Formula	Symmetry	Case	Theory	Remark	Result
Cu3Ni8	C2/m, No. 12	neutral vacant Cu site (Va_Cu) (next to 2 Cu and 10 Ni), 33-atom simulation cell	r²SCAN	-	density of states within about 0.4 eV of the Fermi level 1.081 states/eV per atom; spin polarisation near the Fermi level -70.55 %; net spin moment of the cell 15.84 μB; largest spin moment on one atom 0.831 μB
Cu4Ga6La	P-6m2, No. 187	neutral vacant Cu site (Va_Cu) (9-fold site), 33-atom simulation cell	optB88-vdW	-	density of states within about 0.4 eV of the Fermi level 0.342 states/eV per atom
I12RuY7	R-3, No. 148	substitutional Sc impurity at the Y site (Sc_Y) (6-fold site), on 1 of 14 sublattice sites	PBEsol	-	density of states within about 0.4 eV of the Fermi level 0.541 states/eV per atom; spin polarisation near the Fermi level -14.84 %; net spin moment of the cell 1.705 μB; largest spin moment on one atom 0.399 μB
AgMg2Y	Cmcm, No. 63	neutral Y on the Mg site (Y_Mg), 32-atom simulation cell	MVS	-	density of states within about 0.4 eV of the Fermi level 0.583 states/eV per atom
Fe5Ni4	I4/mmm	-	MS1	-	density of states within about 0.4 eV of the Fermi level 0.688 states/eV per atom; spin polarisation near the Fermi level -55.84 %; largest spin moment on one atom 2.905 μB
D019 Co3W	P6_3/mmc, No. 194	substitutional Nb impurity at the W site (Nb_W), on 1 of 6 sublattice sites	PBEsol	-	density of states within about 0.4 eV of the Fermi level 0.843 states/eV per atom; spin polarisation near the Fermi level -4.45 %; net spin moment of the cell 4.253 μB; largest spin moment on one atom 0.307 μB
Ba2CuGa3Ge4	P-4m2	-	PBEsol	-	density of states within about 0.4 eV of the Fermi level 0.332 states/eV per atom
Ga3PdRh2Sc3	P31m, No. 157	neutral Sc on the Rh site (Sc_Rh), 27-atom simulation cell	r²SCAN	-	density of states within about 0.4 eV of the Fermi level 0.601 states/eV per atom
1T-palladium diselenide	-	substitutional Sn impurity at the Pd site (Sn_Pd), on 1 of 9 sublattice sites	r²SCAN	-	density of states within about 0.4 eV of the Fermi level 0.362 states/eV per atom
GaGeNi2O6	R3, No. 146	neutral vacant Ni site (Va_Ni) (site 1 of 2), 40-atom simulation cell	HSE06	-	density of states within about 0.4 eV of the Fermi level 0.048 states/eV per atom; spin polarisation near the Fermi level 100 %; net spin moment of the cell 8 μB; largest spin moment on one atom 1.610 μB
LaMgRh4	F-43m, No. 216	neutral vacant Rh site (Va_Rh), 24-atom simulation cell	HSE03	-	density of states within about 0.4 eV of the Fermi level 0.686 states/eV per atom
Al3C2NTi6	P6_322, No. 182	-	vdW-DF-cx	-	density of states within about 0.4 eV of the Fermi level 0.412 states/eV per atom
PtSc6Se2	P-62m, No. 189	neutral vacant Sc site (Va_Sc) (11-fold site), 27-atom simulation cell	PBEsol	-	density of states within about 0.4 eV of the Fermi level 1.049 states/eV per atom
Cu2Se2SnTe2Zn	Fmm2, No. 42	-	MS-PBEl	-	density of states within about 0.4 eV of the Fermi level 0.153 states/eV per atom
Al5NiRh6	Cmmm, No. 65	-	HISS	-	density of states within about 0.4 eV of the Fermi level 0.190 states/eV per atom; spin polarisation near the Fermi level -13.70 %; largest spin moment on one atom 0.994 μB
Ti3Ni2Al	P4/mmm	-	optB86b-vdW	-	density of states within about 0.4 eV of the Fermi level 1.105 states/eV per atom
Mg3Pd2PtY3	P31m, No. 157	substitutional Zn impurity at the Mg site (Zn_Mg), on 1 of 9 sublattice sites	HISS	-	density of states within about 0.4 eV of the Fermi level 0.564 states/eV per atom
RuCu3Al4	P4/mmm	neutral Cu vacancy (site 2 of 3), 32-atom cell	PBEsol	-	density of states within about 0.4 eV of the Fermi level 0.347 states/eV per atom
Sr2Ca6RhAg	Fm-3m	La substituting for Sr, 1 in 8	PBEsol	-	density of states within about 0.4 eV of the Fermi level 0.838 states/eV per atom
Ta2MoGe2Si4	C2	neutral Si vacancy (next to 2 Ge, 3 Mo, 3 Si and 2 Ta), 27-atom cell	r²SCAN	-	density of states within about 0.4 eV of the Fermi level 0.315 states/eV per atom
Mo5Nb	C2/m, No. 12	substitutional Hf impurity at the Nb site (Hf_Nb), on 1 of 6 sublattice sites	r²SCAN+SOC	-	density of states within about 0.4 eV of the Fermi level 0.547 states/eV per atom
HfSe2TaTe2	P2/m, No. 10	substitutional Lu impurity at the Hf site (Lu_Hf), on 1 of 4 sublattice sites	r²SCAN	-	density of states within about 0.4 eV of the Fermi level 0.376 states/eV per atom
Fe4Mn3Ni4Pd3	P4mm, No. 99	substitutional Cu impurity at the Ni site (Cu_Ni) (site 4 of 4), 25% Cu-doped	PBEsol	-	density of states within about 0.4 eV of the Fermi level 0.914 states/eV per atom; spin polarisation near the Fermi level -41.59 %; net spin moment of the cell 24.83 μB; largest spin moment on one atom 3.682 μB
FeIr2Nb	P4/mmm, No. 123	substitutional Ti impurity at the Nb site (Ti_Nb), on 1 of 8 sublattice sites	PBEsol	-	density of states within about 0.4 eV of the Fermi level 0.783 states/eV per atom; spin polarisation near the Fermi level -30.64 %; net spin moment of the cell 8.683 μB; largest spin moment on one atom 1.397 μB
Nb3AlC2N2	P3m1	neutral Nb vacancy (next to 4 C), 32-atom cell	r²SCAN	-	density of states within about 0.4 eV of the Fermi level 0.395 states/eV per atom
S4Se4Sn3W	R3m, No. 160	substitutional P impurity at the S site (P_S) (next to 3 Sn), on 1 of 8 sublattice sites	rev-vdW-DF2	doubtful: the average over energy may be far from the value at the Fermi level itself, and can even change the other way	density of states within about 0.4 eV of the Fermi level 0.433 states/eV per atom
Ga3GeSc4	Pmm2, No. 25	neutral vacant Sc site (Va_Sc) (next to 5 Ga and 2 Ge), 32-atom simulation cell	HSE06	-	density of states within about 0.4 eV of the Fermi level 0.527 states/eV per atom
Mo2STe7V2	P3m1, No. 156	-	HSE06	-	density of states within about 0.4 eV of the Fermi level 0.266 states/eV per atom; spin polarisation near the Fermi level 11.01 %; largest spin moment on one atom 1.704 μB
AsBaSb	P2_1/m, No. 11	-	SG4	-	density of states within about 0.4 eV of the Fermi level 0.346 states/eV per atom
BaIn4Ga3	P4/mmm	Rb substituting for Ba, 1 in 4	r²SCAN	-	density of states within about 0.4 eV of the Fermi level 0.293 states/eV per atom
RuRh4Pt7	P-3m1	-	HSE06	-	density of states within about 0.4 eV of the Fermi level 1.109 states/eV per atom; shear modulus (Hill average) 71.89 GPa; Young's modulus (Hill average) 199.1 GPa; elastic constant C11 389.5 GPa; elastic constant C12 262.5 GPa; elastic constant C13 213.5 GPa
Al2BaMg5	Immm, No. 71	-	HSE06	-	density of states within about 0.4 eV of the Fermi level 0.362 states/eV per atom